Relaxed structures from a DFT study of an ordered monolayer of the silanetriol C10H7F17O3Si (O-H* + R-Si(OH)3 → O-Si(OH)2R* + H2O, R = 1H,1H,2H,2H-perfluorodecyl) on hydroxylated monoclinic HfO2(-111), with 2.3 terminal OH and 2.3 bridging OH per nm²; 2.29 molecules per nm², 1 per cell

They can include metastable forms, forms that only their symmetry keeps from distorting, and reference structures, such as a clean host or a free molecule. Many lattices were held, and may come from another functional. Learned potentials proposed many of the starting structures, and made any amorphous part.

A slab (10 C, 17 F, 9 H, 12 Hf, 28 O and 1 Si atoms), relaxed in rev-vdW-DF2 with the first 15 atoms held:
77
Lattice="6.2653 3.6776 0 -5.6051 3.6776 0 0 0 48" pbc="T T F"
H 0.147 4.444 1
O 0.931 4.414 1.553
H 1.708 5.996 1.786
O -4.044 3.063 2.193
O 4.985 4.115 2.716
O -1.425 4.201 2.89
O 1.743 1.993 3.307
Hf -2.37 2.307 3.262
Hf 3.756 2.563 3.466
Hf 0.655 3.842 3.483
O 2.648 4.372 3.526
Hf 0.508 0.409 3.786
O 0.212 5.793 4.186
O -0.556 2.245 4.377
O -3.368 3.201 4.727
O 3.723 2.816 5.438
O 1.028 3.856 5.804
O 0.2 0.297 5.957
Hf -0.122 5.671 6.317
O -1.403 4.093 6.491
Hf -0.265 2.31 6.557
Hf -3.35 3.512 6.735
O -2.225 1.682 6.757
Hf 2.792 3.77 7.017
O 1.761 1.818 7.304
O 1.645 5.624 7.538
O 4.487 2.849 7.93
O -0.215 2.784 8.566
O -2.991 3.622 8.872
O 2.401 3.674 9.139
Hf 1.485 1.727 9.433
O 0.216 0.127 9.565
Hf 1.99 5.679 9.649
Hf 4.494 3.263 9.988
Hf -1.285 3.553 10.097
O 0.077 5.102 10.125
O -2.28 1.631 10.244
O -2.389 5.345 10.61
O 0.324 2.379 11.097
O 1.902 6.024 11.835
O 5.267 3.788 12.028
H 1.072 6.541 12.117
Si -0.495 1.62 12.319
H -3.534 2.584 12.316
O -1.721 2.881 12.448
H 1.833 3.356 13.165
H -1.562 3.528 13.165
H 1.34 0.977 13.814
C 0.541 1.739 13.877
C 1.168 3.134 14.016
H 0.398 3.926 14.029
F 3.254 5.093 14.45
H -0.062 1.48 14.763
F 3.089 2.472 15.267
C 1.971 3.29 15.292
C 2.447 4.762 15.514
F 1.338 5.569 15.467
F -1.773 3.231 15.96
F 1.226 2.917 16.392
F 4.371 4.307 16.826
C 3.236 5.071 16.829
F -3.718 3.686 16.933
C -2.606 2.902 17.003
F -0.631 5.071 17.49
F 2.462 4.719 17.893
F -0.751 2.428 18.428
C -1.864 3.212 18.357
F 3.05 1.813 18.521
C -1.433 4.713 18.536
F 0.569 6.922 19.063
F -2.702 2.894 19.386
F 0.487 4.264 19.899
C -0.656 5.008 19.866
F 4.283 3.631 20.118
C -0.237 6.505 20.063
F -1.439 4.667 20.93
F 0.436 6.607 21.231

A slab (10 C, 17 F, 9 H, 12 Hf, 28 O and 1 Si atoms), relaxed in rev-vdW-DF2 with the first 15 atoms held:
77
Lattice="6.2653 3.6776 0 -5.6051 3.6776 0 0 0 48" pbc="T T F"
H 0.147 4.444 1
O 0.931 4.414 1.553
H 1.708 5.996 1.786
O -4.044 3.063 2.193
O 4.985 4.115 2.716
O -1.425 4.201 2.89
O 1.743 1.993 3.307
Hf -2.37 2.307 3.262
Hf 3.756 2.563 3.466
Hf 0.655 3.842 3.483
O 2.648 4.372 3.526
Hf 0.508 0.409 3.786
O 0.212 5.793 4.186
O -0.556 2.245 4.377
O -3.368 3.201 4.727
O 3.714 2.81 5.437
O 1.025 3.841 5.795
O 0.204 0.301 5.954
Hf -0.117 5.663 6.308
O -1.396 4.088 6.523
Hf -0.262 2.3 6.55
O -2.225 1.679 6.746
Hf -3.357 3.5 6.745
Hf 2.773 3.786 7.014
O 1.77 1.811 7.336
O 1.636 5.627 7.529
O 4.492 2.88 7.895
O -0.209 2.735 8.569
O -3.002 3.582 8.886
O 2.422 3.685 9.154
Hf 1.493 1.713 9.463
O 0.22 0.154 9.666
Hf 2.032 5.689 9.754
Hf 4.487 3.231 9.9
O 0.061 5.098 10.003
Hf -1.255 3.515 10.068
O -2.174 1.601 10.3
O -2.378 5.32 10.603
O 0.326 2.509 11.181
H 0.733 3.12 11.831
O 1.984 5.945 11.777
H -0.854 0.792 12.036
O 5.173 3.513 12.122
Si 0.77 6.192 12.797
O 0.013 4.74 13.097
H 1.844 1.229 13.373
H -0.677 4.71 13.786
C 1.282 1.025 14.302
H 0.447 1.743 14.349
C -4.834 3.252 14.377
H 2.272 6.257 14.626
F 3.132 3.357 14.676
F -2.155 4.336 15.212
H 0.707 6.832 15.199
C -3.382 4.97 15.463
C 2.52 2.792 15.77
F 1.312 3.412 15.962
F -1.443 1.223 16.412
F -3.869 4.427 16.627
F -1.017 6.033 16.883
C 3.423 3.06 17.026
F 2.733 5.358 16.998
C 3.806 4.564 17.267
F 2.77 2.618 18.139
F -1.634 3.432 18.103
F 0.135 2.165 18.535
C 4.258 4.839 18.749
C -1.142 2.454 18.917
F 4.989 3.779 19.2
F 3.136 4.968 19.515
F 0.252 4.836 19.688
C -1.121 3.002 20.386
F -2.263 3.711 20.606
C 0.097 3.935 20.687
F 1.23 3.213 20.815
F -1.068 1.958 21.266
F -0.124 4.598 21.842

A slab (10 C, 17 F, 9 H, 12 Hf, 28 O and 1 Si atoms), relaxed in rev-vdW-DF2 with the first 15 atoms held:
77
Lattice="6.2653 3.6776 0 -5.6051 3.6776 0 0 0 48" pbc="T T F"
H 0.147 4.444 1
O 0.931 4.414 1.553
H 1.708 5.996 1.786
O -4.044 3.063 2.193
O 4.985 4.115 2.716
O -1.425 4.201 2.89
O 1.743 1.993 3.307
Hf -2.37 2.307 3.262
Hf 3.756 2.563 3.466
Hf 0.655 3.842 3.483
O 2.648 4.372 3.526
Hf 0.508 0.409 3.786
O 0.212 5.793 4.186
O -0.556 2.245 4.377
O -3.368 3.201 4.727
O 3.723 2.816 5.438
O 1.028 3.856 5.803
O 0.2 0.297 5.957
Hf -0.123 5.671 6.317
O -1.403 4.093 6.491
Hf -0.265 2.31 6.556
Hf -3.35 3.512 6.735
O -2.226 1.682 6.756
Hf 2.791 3.77 7.017
O 1.76 1.818 7.305
O 1.644 5.624 7.538
O 4.487 2.849 7.931
O -0.216 2.784 8.566
O -2.993 3.621 8.872
O 2.4 3.674 9.14
Hf 1.484 1.727 9.435
O 0.215 0.129 9.567
Hf 1.989 5.68 9.649
Hf 4.492 3.263 9.99
Hf -1.286 3.552 10.096
O 0.076 5.102 10.125
O -2.281 1.632 10.245
O -2.389 5.344 10.609
O 0.322 2.383 11.099
O 1.902 6.026 11.836
O 5.267 3.789 12.03
H 1.07 6.541 12.118
Si -0.493 1.62 12.322
H -3.536 2.586 12.321
O -1.722 2.876 12.464
H -1.534 3.551 13.147
H 1.621 3.526 13.208
H 1.419 1.027 13.708
C 0.57 1.719 13.864
C 1.103 3.139 14.101
H 0.282 3.84 14.332
F 3.023 5.296 14.591
H 0.023 1.346 14.746
F 3.254 2.55 14.944
C 2.079 3.21 15.261
C 2.42 4.678 15.667
F 1.23 5.312 15.918
F -1.407 2.976 16.297
F 1.565 2.6 16.387
F -3.498 3.546 16.748
F 4.49 4.151 16.734
C 3.354 4.891 16.9
C -2.481 2.716 17.111
F -1.669 5.275 17.876
F 2.705 4.464 18.021
F 0.068 4.014 18.436
C -2.09 3.038 18.596
C -1.22 4.329 18.751
F -1.387 1.987 19.108
F -3.242 3.2 19.31
F 0.169 6.729 19.482
C -1.253 4.939 20.195
F 3.212 1.995 20.336
C -0.035 5.869 20.506
F 1.084 5.141 20.704
F -1.252 3.933 21.119
F -0.291 6.578 21.627
